First-principles data

formula; symmetry; system; theory; remark; result
Mo3WSe3Te5; P3m1; under biaxial strain of +3% in the (0001) plane; rev-vdW-DF2; doubtful; energy relative to the unstrained cell 20.56 meV/atom
MnPbNaH6; F-43m; -; PBEsol+SOC; -; net moment 0.22 μB/atom
In3LiAs2S2; P-4m2; -; PET-MAD-S 1.6 (machine-learned potential); -; "elastic constant C44 30.96 GPa; Poisson's ratio (Hill average) 0.288; longitudinal speed of sound in a polycrystal 4.094 km/s; transverse speed of sound in a polycrystal 2.234 km/s; elastic Debye temperature 252.1 K"
AlNi4La; Cmmm; -; v2-sregTM; -; density of states within about 0.2 eV of the Fermi level 0.471 states/eV per atom
FeCoNi6B4; Amm2; at 8 GPa; PET-OMat-S (machine-learned potential); -; volume 8.5 Å³/atom
PtVSe2Te2; Cm; two-up, one-down spin sequence; r2SCAN+D3(BJ); -; "density of states within about 0.4 eV of the Fermi level 0.358 states/eV per atom; spin polarisation near the Fermi level 9.97 %; largest spin moment on one atom 1.125 μB; energy relative to the parallel start 44.67 meV per V atom"
Pd2HfLi; Fm-3m; -; DFT (r2SCAN); -; volume 16.0 Å³/atom
Al2Ir2Fe2MnTi; P-4m2; ordered P-4m2 structure with 67% unlike-atom pairs; DFT-PBEsol; -; net moment 0.39 μB/atom
Pb2SnS3; Immm; -; SevenNet-l3i5 (machine-learned potential); -; volume 26.4 Å³/atom
InWO4; P-3m1; -; hybrid DFT (HSE06); -; energy of formation -1.86 eV/atom
Al5Ga3P7As; R3m; under biaxial strain of +0.75% in the (0001) plane; hybrid DFT (HSE06); -; computed band gap 2.21 eV
C8H6I2N2; Pca21; -; DFT (LDA); doubtful; mean electron mass 1.79 m_e
ReWS2Te2; Cm; at p = 6 GPa; HSE06+D3(BJ); -; density of states within about 0.4 eV of the Fermi level 0.122 states/eV per atom
Sb6TeO12; R-3; -; SevenNet-l3i5 (machine-learned potential); without LO-TO splitting; top optical phonon 707 cm-1
BSiAsN4; R3; on the lattice of BSiPN4; hybrid DFT (HSE06); -; "mean distance to the nearest neighbour 1.480 Å; mean distance from the As site to its 4 nearest neighbours 1.714 Å"
YAuSi; P63/mmc; on the lattice of YCuSi; rev-vdW-DF2; -; computed band gap 0.00 eV